Simulation summary

Calculations on Zn3(BO3)2 (space group C2/c) with r2SCAN meta-GGA yield an effective electron mass at 4° to the ab-plane normal of 0.43 m_e, an electron m* (∥ b) of 0.45 m_e and an electron effective mass at 4° from the a axis of 0.47 m_e.